First-principles data

PBE0-D3(BJ)//ωB97X-D3(BJ) predicts that the exchange reaction Ga(C2H5)3(g) + AlCl3(g) → Ga(C2H5)2Cl(g) + Al(C2H5)Cl2(g) (remark: not checked against measurements) has a ΔH of reaction at 298 K of -17.7 kJ/mol. r2SCAN-D4//PBE0-D3(BJ) gives the gas-phase reaction SnCl3(NEt2) → SnCl3(NHEt) + C2H4 (remark: not checked against measurements) an enthalpy change of the reaction at 298 K of 83.3 kJ/mol. ωB97M(2)//PBE0-D3(BJ) predicts that the gas-phase reaction Sn(NMe2)4 + H2O → Sn(NMe2)3(OH) + HNMe2 (remark: not checked against measurements) has an enthalpy change of the reaction at 298 K of -24.0 kJ/mol. r2SCAN-D4//PBE0-D3(BJ) predicts that the gas-phase reaction Al(N(CH3)2)2Cp → Al(N(CH3)2)(CH3N)Cp + CH3 (remark: not checked against measurements) has a molar reaction enthalpy at 298 K of 308.9 kJ/mol.